Calculated properties

The reaction Si-O + HCl → Si-Cl + H-O of one molecule with one Si-O bond in amorphous Al2SiO5 (at one 1.57 Å bond picked for a low transition state, with the attacked Si bonded to 4 O, and the leaving O to 1 Si and 1 Al at an angle of 134° to the bond) was studied in r²SCAN+rVV10 (remark: a learned potential made the glass; the attacked bond doesn't fully break), where its calculated Γ-point band gap of the cell at the transition state equals 4.22 eV and its calculated Γ–Γ gap of the periodic cell in the product configuration equals 4.63 eV.
The reaction Si-Si + HBr → Si-Br + H-Si of one molecule with one Si-Si bond in hydrogenated a-Si containing 10 atomic percent hydrogen (represented by H12Si108) (at one 2.31 Å bond picked as typical, with the attacked Si bonded to 4 Si, and the leaving Si to 4 Si at angles of 100°, 103° and 109° to the bond) was studied in PBE0-D3(BJ) on r²SCAN+rVV10 geometries (remark: a learned potential made the glass; the molecule splits at another bond first; the attacked bond doesn't fully break), where its calculated Γ–Γ gap of the periodic cell in the product configuration equals 2.00 eV.
The reaction Si-O + HBr → Si-Br + H-O of one molecule with one Si-O bond in amorphous phase of Si4O5N2 (at one 1.64 Å bond picked as typical, with the attacked Si bonded to 3 O and 1 N, and the leaving O to 2 Si at an angle of 117° to the bond) was studied in PBE0-D3(BJ) on r²SCAN+rVV10 geometries (remark: a learned potential made the glass), where its calculated electronic gap of the cell at k = 0 before the gas molecule enters equals 5.80 eV, its calculated Eg(Γ) of the cell in the reactant complex equals 5.78 eV, its calculated Γ-point band gap of the cell at the transition state equals 5.74 eV and its calculated Γ–Γ gap of the periodic cell in the product configuration equals 5.86 eV.
The reaction Zr-O + H2S → Zr-SH + H-O of one molecule with one Zr-O bond in amorphous phase of ZrO2 (at one 2.01 Å bond picked for a low transition state, with the attacked Zr bonded to 6 O, and the leaving O to 3 Zr at angles of 99° and 151° to the bond) was studied in PBE0-D3(BJ) on r²SCAN+rVV10 geometries (remark: a learned potential made the glass; the highest of 2 saddles; the attacked bond doesn't fully break; a higher saddle may lie on the way), where its calculated Γ-point band gap of the cell at the transition state equals 5.36 eV.